Calculated properties

Formula & Symmetry & System & Method & Remark & Result \\
\hline
A15 V$_{3}$Pt & - & niobium replacing vanadium, site fraction 1/24 & HSE06 & doubtful: it includes the strain energy of another functional's geometry & substitution energy 0.30 eV \\
CsMnCl$_{3}$ & R3m, rhombohedral & - & r2SCAN & - & largest local spin magnetic moment μ$_{spin}$ 4.504 Bohr magnetons \\
Li$_{2}$MnTeO$_{6}$ (100) surface & C2, monoclinic & film thickness 9.5 Å & HISS & - & E$_{vac}$ − E$_{CBM}$ 5.19 eV \\
Tl$_{2}$HgSiTe$_{4}$ (001) surface & I-42m, tetragonal & film thickness 14.0 Å & HISS & - & workfunction 5.54 eV \\
La$_{6}$RhSb$_{2}$ & P31m, trigonal & neutral rhodium self-interstitial, periodic cell with 27 atoms & r2SCAN & - & electronic density of states near the Fermi level (within about 0.4 eV) 1.004 states/eV per atom \\
Ti$_{5}$WMn$_{4}$ (110) surface & P4/mmm, tetragonal & film thickness 4.2 Å & PBEsol & - & average nearest-neighbor distance 2.353 Å; distance between the top and bottom atomic planes of the slab 2.409 Å; minimum nearest-neighbour distance 2.261 Å \\
Ag$_{6}$TaNbTe$_{8}$ & P-4m2, tetragonal & lead replacing silver (site 1 of 3), site fraction 1/12 & r2SCAN & - & largest local spin magnetic moment μ$_{spin}$ 0.444 Bohr magnetons \\
L21 MnCo$_{2}$Ge & - & indium replacing germanium, site fraction 1/8 & PET-OMat-S (machine-learned potential) & - & substitution energy 1.20 eV \\
Nb$_{3}$Pd & - & (010) slab, parent-cubic {110} orientation, thickness of about 9 Å, with replacement of the outermost niobium by vanadium & PBEsol & - & average nearest-neighbor distance 2.586 Å; vertical distance between the top and bottom atoms 6.319 Å; first-neighbor distance from a substitutional site to the film's host atoms 2.553 Å \\
Ba$_{4}$Li$_{3}$AgHf$_{2}$S$_{10}$ & P1, triclinic & - & PBEsol & - & E$_{f}$ -1.70 eV/atom \\
Ta$_{2}$NbSb & P4$_{2}$/mmc, tetragonal & molybdenum replacing niobium, site fraction 1/8 & r2SCAN & - & a 5.274 Å; c-axis lattice parameter 5.244 Å; ⟨d⟩ from the doped site to its 14 NNs 3.052 Å; relative change in mean atomic volume -0.512 % \\
YCu$_{6}$Ga$_{6}$ & C2/m, monoclinic & neutral gallium vacancy (site 2 of 3), periodic cell with 26 atoms & r2SCAN+SOC & - & electronic density of states near the Fermi level (within about 0.4 eV) 0.309 states/eV per atom \\
Yb8AlPt7Bi8 & P-4m2 & far pair & PBEsol & doubtful & defect–defect interaction energy (negative if attractive) 0.068 eV \\
MgHf$_{2}$C & R3m, rhombohedral & chlorine replacing carbon, site fraction 1/7 & r2SCAN+SOC & - & electronic density of states near the Fermi level (within about 0.4 eV) 0.541 states/eV per atom \\
Sr$_{5}$Ga$_{5}$Bi & P-6m2, hexagonal & - & HSE06 & - & electronic density of states near the Fermi level (within about 0.4 eV) 0.209 states/eV per atom \\
Au$_{4}$InSb & P2/c, monoclinic & nickel replacing gold (site 1 of 2), site fraction 1/16 & r2SCAN & - & substitution energy 0.21 eV \\
V$_{4}$Mo$_{5}$ & C2/m, monoclinic & - & GAM & - & electronic density of states near the Fermi level (within about 0.4 eV) 0.766 states/eV per atom \\
Zr$_{6}$N$_{2}$O & Pnnm, orthorhombic & - & PBEsol & - & electronic density of states near the Fermi level (within about 0.4 eV) 0.695 states/eV per atom \\
ZnCu$_{2}$Al$_{2}$Te$_{6}$ & P1, triclinic & - & PBEsol & - & mean atomic volume 27.7 Å³ per atom \\
Mg$_{4}$Sn$_{3}$Ge$_{3}$O$_{16}$ & P3m1, trigonal & - & LDA & - & calculated max. energy gap near E$_{F}$ 2.303 eV; calculated gap between the highest occupied and lowest unoccupied levels 2.303 eV \\
LaScIn (100) surface & P4/nmm, tetragonal & film thickness 9.4 Å & MS-PBEl & - & calculated band gap E$_{g}$ 0.00 eV \\
Sn$_{2}$Ge$_{3}$Si$_{7}$ & Pm, monoclinic & - & r2SCAN & - & calculated max. energy gap near E$_{F}$ 0.535 eV; calculated gap between the highest occupied and lowest unoccupied levels 0.535 eV \\
CaY$_{2}$Ru & P4/mmm, tetragonal & - & PBEsol & - & K$_{0}$ 49 GPa \\
Cs$_{2}$VF$_{4}$ & I4/mmm, tetragonal & - & r2SCAN+D3(BJ)-ATM & not the ground state; doubtful: it includes the strain energy of another functional's geometry & E$_{f}$ -3.05 eV/atom \\
SrTe$_{3}$ (100) surface & P-42$_{1}$m, tetragonal & film thickness 15.5 Å & HSE06 & - & calculated lowest direct band-gap energy E$_{dir}$ 1.555 eV \\
TaVSi2As2 & P4mm & Cr substituting for V, 1 in 4 & PBEsol+DMFT & - & largest long-lived d-shell local moment in the paramagnetic state 0.756 Bohr magnetons; largest instantaneous d-shell magnetic moment 2.031 Bohr magnetons \\
HfSTe & P2$_{1}$/m, monoclinic & bromine replacing sulfur, site fraction 1/8 & rVV10 & - & substitution energy 0.45 eV \\
TiV$_{3}$ (110) surface & Cmcm, orthorhombic & film thickness 9.9 Å & MS1 & - & calculated band gap E$_{g}$ 0.00 eV \\
AgCuAu$_{2}$Sn$_{2}$ (001) surface & Immm, orthorhombic & film thickness 13.5 Å & r2SCAN & - & average nearest-neighbor distance 2.787 Å; distance between the top and bottom atomic planes of the slab 11.35 Å; minimum nearest-neighbour distance 2.720 Å \\
WMo$_{3}$S$_{4}$Te$_{4}$ & P-6m2, hexagonal & bromine replacing sulfur (next to 3 Mo), site fraction 1/16 & rVV10 & doubtful & total spin magnetic moment of the cell 0.165 Bohr magnetons; largest local spin magnetic moment μ$_{spin}$ 0.061 Bohr magnetons \\
B2 LaTl (110) surface & - & film thickness 5.5 Å & HSE06 & doubtful: it includes the strain energy of another functional's geometry & E$_{surf}$ 0.75 J m⁻² \\
MgY2CoO6 & R-3 & (11-20) surface, 8.1 Å film & r2SCAN & doubtful: the reference from which the result counts may be unsound & E$_{surf}$ 1.18 J m⁻² \\